{"formula": "GaAl2As3", "sg": "Imm2", "case": "neutral As vacancy (next to 2 Al and 2 Ga), 30-atom cell", "xc": "GGA-PBEsol", "average outward breathing displacement of the defect's nearest neighbours [Å]": -0.269, "max. displacement of host atoms [Å]": 0.354}
{"formula": "CdZn3Sn2O8", "sg": "Imm2, #44", "case": "neutral point defect V_O (next to 1 Cd, 1 Sn and 2 Zn), 28-atom cell", "xc": "GGA-PBEsol", "average outward breathing displacement of the defect's nearest neighbours [Å]": -0.084, "max. displacement of host atoms [Å]": 0.377}
{"formula": "PdPtTe2", "sg": "P-3m1, #164", "case": "neutral point defect Te_Pt, 36-atom cell", "xc": "GGA-PBEsol", "average outward breathing displacement of the defect's nearest neighbours [Å]": 0.152, "max. displacement of host atoms [Å]": 0.219}
{"formula": "L10 PtFe", "case": "neutral point defect V_Fe, 32-atom cell", "xc": "GGA-PBEsol", "remark": "not the ground state", "average outward breathing displacement of the defect's nearest neighbours [Å]": -0.022, "max. displacement of host atoms [Å]": 0.039}
{"formula": "molybdenite (MoS2)", "sg": "P63/mmc, #194", "case": "neutral point defect V_S, under +1% of biaxial strain in the (0001) plane, 24-atom cell", "xc": "PBE+D3(BJ)", "average outward breathing displacement of the defect's nearest neighbours [Å]": -0.024, "max. displacement of host atoms [Å]": 0.038}
{"formula": "Cs5Cl3Br2", "sg": "Cmmm, #65", "case": "neutral point defect V_Cs (site 2 of 3), 30-atom cell", "xc": "GGA-PBEsol", "average outward breathing displacement of the defect's nearest neighbours [Å]": 0.108, "max. displacement of host atoms [Å]": 0.276}
{"formula": "GeSb2Se4", "sg": "R3m", "case": "neutral Sb vacancy (site 2 of 2), 28-atom cell", "xc": "rev-vdW-DF2", "average outward breathing displacement of the defect's nearest neighbours [Å]": -0.011, "max. displacement of host atoms [Å]": 0.388}
{"formula": "B4 MgO", "case": "neutral point defect V_O, 36-atom cell", "xc": "r2SCAN meta-GGA", "average outward breathing displacement of the defect's nearest neighbours [Å]": 0.004, "max. displacement of host atoms [Å]": 0.040}